Computed values

r2SCAN+rVV10 gives the reaction F(g) → F(surface) on F-covered Al(110) at a coverage of 4.4 F atoms/nm², starting from the clean surface (periodic surface cell, 0.90 nm² in area) (remark: this method missed its lab check; a rebuilt layer, which a real surface needn't reach) an average reaction energy from zero to this coverage of -5.59 eV.
PBEsol + defect scattering theory predicts that an iron-for-silicon substitution (Fe_Si) in tetragonal molybdenum disilicide [I4/mmm, no. 139] (remark: not checked against measurements; only the initial slope, as a whole at.% may add far less; may not be converged with the cell's size; the functionals differ widely) has an isotropic average of the dilute-limit defect resistivity per at.% of 36.2 μΩ cm per at.%.
PBE0-D3(BJ)//ωB97X-D3(BJ) predicts that the gas-phase dissociative electron attachment e⁻ + GeH2(NCMe) → GeH(NCMe) + H⁻ (NCMe: acetonitrile) (remark: not checked against measurements) has a thermodynamic threshold (T = 0 K) of 2.20 eV.
r2SCAN on r2SCAN+rVV10 geometries predicts that a surface N atom (bonded to 4 Al; 2.2 Å below the surface's top heavy atom; one of 7 alike) of AlN(0001) with 0.75 F per top-layer Al atom (remark: the slab has an unscreened polarization field) has a ground-state partial charge on N from Bader analysis of -2.36 e, a Bader charge on core-ionised N, counting the hole's positive charge of -1.75 e and a peak-to-peak variation of the initial-state nitrogen 1s shift among like atoms of 0.20 eV.
HSE06 ΔSCF on r2SCAN+rVV10 geometries gives a Hf atom (in Cl3Hf; bonded to 3 Cl, and to O of the surface) of the adsorbed product of the step O-H* + HfCl4 → O-HfCl3* + HCl on dehydrated a-SiO2 surface carrying free OH groups (1.4 per nm²) alongside strained, exposed Si atoms (at a coverage of 0.69/nm²) (remark: not checked against measurements; one small patch, and a learned potential made the glass; the surface is metastable, as it has a lower form; the product may have lower forms; less sure for a transition metal in a compound) a Hf 4f7/2 BE shift from Hf with 4 bonded Cl neighbors in HfCl4 vapor of -0.89 eV.
LAK + Landauer transport predicts that the a fault with a vector of about [0.67 -0.33 0.16], which began as the Al-rich antiphase boundary on (1 1 1) with displacement vector 1/2[1 -1 1] in CsCl-type IrAl (remark: the same calculation in r2SCAN missed its lab check on pure metals' clean boundaries; it slid to another displacement vector as it relaxed; may not be converged) has an area-normalized resistance of 7.23 fΩ m², a mean probability of electron backscattering at the interface of 67.1 % and a ballistic Landauer conductance per unit area of 0.09285 ×10¹⁵ S/m².
r2SCAN+rVV10//rev-vdW-DF2 gives decomposition of adsorbed CHNH2 to adsorbed NH2 and adsorbed CH on the Cu(111) surface (remark: not checked against measurements) a Δ_rE for separately adsorbed species of 0.22 eV.
RPBE on r2SCAN geometries gives Mo dopant at an Ti lattice site, cation-plane coherent TB on (111), in cubic titanium nitride [Fm-3m, no. 225] (remark: not checked against measurements; the reference site may not be converged) a segregation energy at the site closest to the fault plane (negative = bound) of -0.433 eV.
r2SCAN+rVV10 gives the reaction MoOCl4 → MoOCl3* + Cl* at a full inhibitor layer of trimethoxy(propyl)silane (bound by Si(nPr)(OMe)3 → SiC5H13O2* + CH2O* + ½ H2; 2.0 per nm²) on clean molybdenum (110) surface (1.54 nm² of surface per supercell) (remark: not checked against measurements; an unconfirmed saddle; the inhibitors move aside, over an unknown barrier) a ΔE_TS (vs. separated reactants) of -3.89 eV and an activation energy from the adsorbed state of 0.18 eV.
ωB97M-V/C-PCM//B3LYP-D4 with no outer waters predicts that the aqueous speciation reaction [WO2(OH)2(H2O)2] + HF = [WO2F(OH)(H2O)2] + H2O (remark: not checked against measurements, and ωB97M-V/SMD's mean absolute error on binding constants is 8.1 log units) has a decadic logarithm of K_eq at 25 °C of 6.9.
rev-vdW-DF2 gives RhCl(CO) dissociation into RhCl and CO on the Si-terminated (011) surface of MnP-type RhSi (lattice axes b < a < c) (remark: the barrier may be far too high, as the path may not begin at the reactant's lowest pose) a d_TS(Rh-C), breaking bond of 2.67 Å, a magnitude of the imaginary frequency at the transition state in the rigid-slab approximation of 77 cm^-1, a q_Bader(ads) at the TS of -0.85 e and an E_ZPE(TS) − E_ZPE(IS) of -0.02 eV.
HSE06 on r2SCAN geometries predicts that one extra Ir atom in 7% F fluorosilicate glass (SiOF) (q = 0, cell-to-cell mean) (remark: not checked against measurements; the glass is a bond-switching model) has a migration barrier over 10 Å from the lowest-energy site of 2.13 eV.